Computed values

| Crystal | Symmetry | Method | Shear modulus [GPa] | Young's modulus (Y) [GPa] | Poisson ratio (ν) | Density [g/cm^3] | Bulk modulus [GPa] | Universal elastic anisotropy (A_U) | experiment |
|---|---|---|---|---|---|---|---|---|---|
| tetragonal PtSiZr4 | P4/mcc | r2SCAN | 48.5 | 130 | 0.34 | 8.17 | 137 | 0.35 | - |
| cubic AlCoIrV | F-43m | r2SCAN | 104 | 271 | 0.30 | 10.6 | 227 | 1.1 | - |
| rhombohedral NiPd2Sc4Zn | R-3m | r2SCAN | 33.1 | 90.3 | 0.36 | 6.13 | 109 | 0.31 | - |
| hexagonal CeRu3Si2 | P6/mmm | r2SCAN | 68.1 | 182 | 0.33 | 8.51 | 177 | 6.8 | - |
| trigonal BSn6Ti10 | P-31m | r2SCAN | 68.1 | 171 | 0.26 | 6.52 | 116 | 0.42 | - |
| Y3Bi5O12 | I-43m | r2SCAN | 42.1 | 105 | 0.25 | 7.53 | 69.6 | 0.16 | - |
| monoclinic Ge3Mn2O8 | C2/m | r2SCAN+U | 57.0 | 153 | 0.35 | 5.43 | 161 | 3.5 | - |
| tetragonal Ba2MoO6Sc | I4/mmm | r2SCAN+U | 89.5 | 226 | 0.26 | 6.17 | 158 | 0.11 | - |
| HfZr2Cu3Al3 | Amm2 | r2SCAN | 81.4 | 204 | 0.25 | 7.14 | 136 | 0.46 | - |
| V12P7 | P-6 | r2SCAN | 115 | 292 | 0.27 | 5.75 | 211 | 0.17 | V12P7 (anti-Th7S12 type, P63/m): density 5.6 g/cm³ (X-ray diffraction) |
| monoclinic FeH6N2O4P | P2_1/c | r2SCAN+U | 26.0 | 67.9 | 0.30 | 2.50 | 54.4 | 2.4 | - |
| monoclinic AlSe4Te | P2/m | r2SCAN+rVV10 | 20.4 | 51.0 | 0.25 | 5.25 | 26.0 | 3.7 | - |